First-principles data

Crystal & System & Theory & Remark & Result \\
\hline
clean C54 TiSi2(001) surface & surface Si atom (bonded to Si and 4 Ti, and to In of the adsorbate; level with the adsorbate-free surface's top heavy atom) beside reacted InCl3 (split into In (on Si) and 3 × Cl (on Ti)), coverage 0.64 per nm² & r²SCAN+rVV10 & the thin slab distorts; the surface is metastable, as it has a lower form; other products may be lower & silicon–silicon bond length 2.54 Å; minimum Si–Ti bond length 2.56 Å; longest Si–Ti bond length 2.80 Å; distance from surface Si to the bonded In atom of the adsorbate 2.91 Å \\
Si(111):H with a single H on every topmost Si atom & surface Si atom (bonded to 3 Si, and to C of the adsorbate; level with the adsorbate-free surface's top heavy atom) beside reacted CH2 (turned into CH3 (with H from the slab, on Si)), coverage 0.87 per nm² & r²SCAN+rVV10 & other products may be lower & silicon–silicon bond length 2.35 Å; distance from surface Si to the bonded C atom of the adsorbate 1.89 Å \\